Simulation summary

Task: estimate the PBEsol+DMFT result for Cr2B3 (Cmcm, no. 63) (applied [100]–[001] shear of +2.4%).
Answer: largest lasting moment of a d shell in the paramagnet 0.392 μB, largest instantaneous moment of a d shell 1.926 μB and mass enhancement of the quasiparticles 1.329

Q: What does PBEsol+DMFT give for MnCo3 (P6_3/mmc, no. 194) (+2% biaxial strain parallel to (0001))?
A: The largest lasting moment of a d shell in the paramagnet is 1.365 μB, the largest instantaneous moment of a d shell is 2.451 μB and the mass enhancement of the quasiparticles is 2.060.